formula; symmetry; functional; result
BaRh₆B₄; #191; r2SCAN meta-GGA; "per-atom electron population of the occupied Ba(5p) states 5.9; occupied Ba 5p band center relative to the Fermi level -12.28 eV; per-atom electron population of the occupied Rh(4d) states 8.2; occupied Rh 4d band center relative to the Fermi level -2.51 eV; per-atom electron population of the occupied B(2p) states 2.3; occupied B 2p band center relative to the Fermi level -3.88 eV"
Rb2UO2I4; C2/m; r²SCAN+rVV10; "per-atom electron population of the occupied O(2p) states 4.2; oxygen 2p band centre (filled states only, valence band top at zero) -3.73 eV; per-atom electron population of the occupied I(5p) states 5.4; iodine 5p band centre (filled states only, valence band top at zero) -1.15 eV"
C₁₅H₁₉NO₃S; #2; r²SCAN+rVV10; "per-atom electron population of the occupied N(2p) states 3.8; nitrogen 2p band centre (filled states only, valence band top at zero) -3.98 eV; per-atom electron population of the occupied S(3p) states 4.0; sulfur 3p band centre (filled states only, valence band top at zero) -2.21 eV"
orthorhombic CuTa₂O₆; #47; r²SCAN+U; "per-atom electron population of the occupied Cu(3d) states 9.2; copper 3d band centre (filled states only, valence band top at zero) -3.42 eV; per-atom electron population of the occupied Ta(5d) states 2.3; tantalum 5d band centre (filled states only, valence band top at zero) -4.05 eV; per-atom electron population of the occupied O(2p) states 4.9; oxygen 2p band centre (filled states only, valence band top at zero) -2.76 eV"
Cs4NpBr7; C2/m; r²SCAN+U; "per-atom electron population of the occupied Cs(5p) states 6.0; cesium 5p band centre (filled states only, valence band top at zero) -7.68 eV; per-atom electron population of the occupied Np(6d) states 1.8; per-atom electron population of the occupied Np(5f) states 4.2; neptunium 5f band centre (filled states only, valence band top at zero) -0.41 eV; per-atom electron population of the occupied Br(4p) states 5.6"
Lu5Co4Si14; P21/c; r2SCAN meta-GGA; "per-atom electron population of the occupied Lu(5d) states 2.5; occupied Lu 5d band center relative to the Fermi level -3.34 eV; per-atom electron population of the occupied Lu(4f) states 14; occupied Lu 4f band center relative to the Fermi level -4.62 eV; per-atom electron population of the occupied Co(3d) states 8.0; occupied Co 3d band center relative to the Fermi level -2.30 eV"
TiV₂Mo₃B₄; #38; r2SCAN meta-GGA; "per-atom electron population of the occupied B(2p) states 2.6; occupied B 2p band center relative to the Fermi level -4.19 eV"
Tl₂CdSiS₄; #121; r²SCAN+rVV10; "per-atom electron population of the occupied S(3p) states 4.7; sulfur 3p band centre (filled states only, valence band top at zero) -2.36 eV"
C₁₀H₁₀Cl₄OTi₂; #14; r²SCAN+rVV10; "per-atom electron population of the occupied Ti(3d) states 2.2; titanium 3d band centre (filled states only, valence band top at zero) -2.59 eV; per-atom electron population of the occupied H(1s) states 0.7; hydrogen 1s band centre (filled states only, valence band top at zero) -5.72 eV; per-atom electron population of the occupied C(2p) states 2.9; carbon 2p band centre (filled states only, valence band top at zero) -4.15 eV"
La₁₁Rh₄Ga₉; #65; r2SCAN meta-GGA; "per-atom electron population of the occupied La(5d) states 2.2; occupied La 5d band center relative to the Fermi level -2.07 eV; per-atom electron population of the occupied La(4f) states 0.2; occupied La 4f band center relative to the Fermi level -1.43 eV; per-atom electron population of the occupied Rh(4d) states 8.3; occupied Rh 4d band center relative to the Fermi level -2.49 eV"
La₁₂Co₆Ga; #204; r2SCAN meta-GGA; "per-atom electron population of the occupied La(5d) states 2.3; occupied La 5d band center relative to the Fermi level -1.48 eV; per-atom electron population of the occupied La(4f) states 0.2; occupied La 4f band center relative to the Fermi level -1.15 eV; per-atom electron population of the occupied Co(3d) states 7.9; occupied Co 3d band center relative to the Fermi level -1.70 eV"
Sc₂Zn₅In; #63; r2SCAN meta-GGA; "per-atom electron population of the occupied Sc(3d) states 2.1; occupied Sc 3d band center relative to the Fermi level -1.48 eV; per-atom electron population of the occupied Zn(3d) states 10; occupied Zn 3d band center relative to the Fermi level -7.46 eV; per-atom electron population of the occupied In(5s) states 1.4; occupied In 5s band center relative to the Fermi level -6.03 eV"
ScMgAuGa; F-43m; r2SCAN meta-GGA; "per-atom electron population of the occupied Sc(3d) states 2.1; occupied Sc 3d band center relative to the Fermi level -2.34 eV; per-atom electron population of the occupied Au(5d) states 9.6; occupied Au 5d band center relative to the Fermi level -5.27 eV; per-atom electron population of the occupied Ga(4s) states 1.5; occupied Ga 4s band center relative to the Fermi level -6.63 eV"
Li₂AgBr₂Cl; #36; r²SCAN+rVV10; "per-atom electron population of the occupied Ag(4d) states 9.9; silver 4d band centre (filled states only, valence band top at zero) -1.44 eV; per-atom electron population of the occupied Br(4p) states 5.7; bromine 4p band centre (filled states only, valence band top at zero) -1.77 eV; per-atom electron population of the occupied Cl(3p) states 5.7; chlorine 3p band centre (filled states only, valence band top at zero) -2.55 eV"
Pd₂AuF₁₁; #72; r²SCAN+rVV10; "per-atom electron population of the occupied Pd(4d) states 7.5; palladium 4d band centre (filled states only, valence band top at zero) -3.52 eV; per-atom electron population of the occupied Au(5d) states 8.7; gold 5d band centre (filled states only, valence band top at zero) -3.58 eV; per-atom electron population of the occupied F(2p) states 5.5; fluorine 2p band centre (filled states only, valence band top at zero) -3.07 eV"
HfZr₂N₃; #164; r2SCAN meta-GGA; "per-atom electron population of the occupied Hf(5d) states 2.3; occupied Hf 5d band center relative to the Fermi level -4.88 eV; per-atom electron population of the occupied Zr(4d) states 2.5; occupied Zr 4d band center relative to the Fermi level -4.22 eV; per-atom electron population of the occupied N(2p) states 4.1; occupied N 2p band center relative to the Fermi level -5.53 eV"